Q: What does r²SCAN+rVV10 give for a free-standing (112) film of 8 cation layers cut from tetragonal (P42/nmc) Hf0.5Zr0.5O2 (indexed on a 3.6 × 3.6 × 5.2 Å cell, Hf and Zr in alternate planes, at -3% biaxial strain, bare) (remark: not checked against measurements)?
A: The relative energy of the identically strained bulk counterpart (unstrained monoclinic P21/c bulk taken as zero) is 159.2 meV per cation.

Q: What does harmonic transition-state theory on rev-vdW-DF2 give for the transfer of one hydrogen atom from H2O* to the surface, leaving OH*, on Mo(110) initially covered with 2.3 Cp rings/nm² (surface cell area 1.75 nm²) (remark: this method missed its lab check on clean surfaces' barriers)?
A: The log10(k1/s⁻¹), forward step, T = 200 °C is 10.7, the log10(k1/s⁻¹), forward step, T = 300 °C is 11.0, the log10(k1/s⁻¹), forward step, T = 400 °C is 11.3 and the log10 of the reverse rate coefficient in s⁻¹ per surface site at 300 °C, for unit coverages of the reacting species is -1.0.

Q: What does ωB97M-V//r²SCAN+rVV10 with a CCSD(T) cluster correction give for the etch step (*O)SiF3 + H2O(g) → *OH + SiF3(OH)(g) (H2O breaking the last Si-O back bond; once the site has reacted with 2 HF) on hydroxylated α-cristobalite SiO2(101) surface with a single-silanol density of 4.9 OH/nm² (1.63 nm² surface cell) (remark: not checked against measurements)?
A: The adsorption energy of the unreacted molecule (negative = exothermic) is -0.61 eV, the net reaction energy including product desorption, relative to the separated reactants is 0.24 eV, the ΔE from separated reactants to adsorbed products, prior to desorption is -0.22 eV and the energy of the desorbed gaseous product relative to its adsorbed state is 0.45 eV.

Q: What does DD-r²SCAN give for Sn on In's site next to a vacancy of O in InGaZnO4 (P2/m) (with its cations ordered, on the In site with 6 O neighbours at a mean 2.19 Å and the O site with 1 Ga + 3 In neighbours at a mean 2.15 Å, net spin 0 μB at charge +3 and 1 μB at charge +2, in a metastable form at charge +2) (remark: one charge is never the lowest (negative U); the pair isn't bound at some charges; such values missed their lab check)?
A: The relaxation energy in charge state +3, from the equilibrium geometry of charge state +2 is 1.27 eV.